compound	space group	case	method	remark	result
β-Si3N4(0001) with 6.0 OH and 6.0 NH per nm², after adsorbing 5.3 HF per nm²	-	1.50 nm² cell	r²SCAN+rVV10	a rebuilt layer, which a real surface needn't reach; from a provisional projection; the starting surface has a lower form	mean ICOHP of the intact back bonds to N before the modification (surface Si bonded to 1 F of the added atoms) -8.11 eV; mean ICOHP of the intact back bonds to N after the modification (surface Si bonded to 1 F of the added atoms) -8.42 eV
SnS$_{2}$	P-3m1	1T polytype, shearing of (0001) planes in the [2-1-10] direction, other stresses allowed to relax	r²SCAN+rVV10	the indices depend on the axes' setting, which may be turned 180° about c from the usual one	strain energy (at 8.8% shear strain) 3.8 meV/atom; strain energy (at 10.5% shear strain) 4.8 meV/atom
fluorinated β-Ga$_{2}$O$_{3}$ (010) surface with an F coverage of 11.6 nm⁻²	-	ligand transfer F* + AlCl(CH3)2 → Cl* + AlF(CH3)2, which hands Cl to a top Ga atom (originally bonded to 3 F and 2 O; already with 1 Cl in place of as many F), cell area 1.37 nm²	rev-vdW-DF2//r²SCAN+rVV10	not checked against measurements; other bonds change too; the ligand ends on another atom; the surface is metastable, as it has a lower form	reaction energy (from the most strongly bound state found to the separated products) 1.92 eV
SiO$_{2}$(101) surface (α-cristobalite) bearing 4.9 OH/nm² as single silanols	-	reaction O-La(C5H5)2* + O3 → O-La(C5H5)(C5H5O3)* (oxidant's insertion; following O-H* + LaCp3 → O-La(C5H5)2* + CpH; the grafted La is bonded to two O and two OH of the surface), surface supercell of 1.63 nm²	transition-state theory on rev-vdW-DF2//r²SCAN+rVV10	not checked against measurements; one determinant describes ozone poorly; other bonds change too; this method's largest rise lies between other states	log10 of the rate of crossing the barrier in s⁻¹ (from the gas at 1 Torr, per free site, 100 °C) 4.2; log10 of the rate of crossing the barrier in s⁻¹ (from the gas at 1 Torr, per free site, 200 °C) 3.5; log10 of the rate of crossing the barrier in s⁻¹ (from the gas at 1 Torr, per free site, 300 °C) 3.2; log10 of the rate of crossing the barrier in s⁻¹ (from the gas at 1 Torr, per free site, 400 °C) 2.9
IrO(CH$_{2}$CHCHCH$_{2}$)(a) → IrO(a) + CH$_{2}$CHCHCH$_{2}$(a) on the iridium (100) surface	-	-	r²SCAN+rVV10//rev-vdW-DF2	this method puts whole depositions too far uphill	reaction energy (each species adsorbed separately) -1.14 eV
interfacial N-vacancy–H complex in the coherently strained Al$_{0.25}$Ga$_{0.75}$N/GaN(0001) heterostructure	-	1.0 Å into the Al0.25Ga0.75N from interface 1, the Ga face, (0001), of GaN against Al0.25Ga0.75N	TASK	one site in one model; the passivant doesn't stay bonded at the defect; the same calculation in HSE06 missed its lab check	transition level above valence band of GaN (+2/0) 1.93 eV
monoclinic ZrO2	P21/c	Ge on Zr's site next to Ge on Zr's site, in its lowest form at each charge	DD-r²SCAN	the supercell may bias an open shell's anisotropy; not checked against measurements	lowest principal value of the elastic dipole (positive if it expands the crystal) (charge +1, Fermi level at the valence band top) -29.4 eV; middle principal value of the elastic dipole (positive if it expands the crystal) (charge +1, Fermi level at the valence band top) -14.7 eV; highest principal value of the elastic dipole (positive if it expands the crystal) (charge +1, Fermi level at the valence band top) 3.5 eV
cubic Y2O3	Ia-3	Sb on Y's site, on the Y site with 6 O neighbours at a mean 2.28 Å, net spin 1 μB at charge +1 and 0 μB at charge 0	DFT-HSE06	one charge is never the lowest (negative U); the host also self-traps holes; such energies were too low in their lab check	vertical emission energy if radiative (hole capture at charge 0) 1.27 eV; vertical photoionization energy (hole release from charge +1) 4.06 eV